Within DFT-r2SCAN, Sn4Se3S3 in P2/m (remark: doubtful: it includes the strain energy of another functional's geometry) is found to have an energy of mixing from Sn2Se3 and Sn2S3 in the R-3m structure of 7.521 meV/atom.